| Formula | System | Functional | Remark | ¹⁷O quadrupole coupling constant (C_Q) [MHz] |
|---|---|---|---|---|
| low-density a-InGaZnO4 model with ρ = 5.53 g·cm⁻³ | O atom (bonded to 1 In and 2 Ga; 3.98 Å from the defect) at an O vacancy (charge +2; the missing O was bonded to 2 In and 1 Ga; nearest metals In at 2.2 Å, Ga at 2.3 Å, In at 2.4 Å, In at 3.3 Å and Ga at 3.6 Å) | HSE06 on r2SCAN geometries | such values missed their lab check; a learned potential made the glass | -4.78 |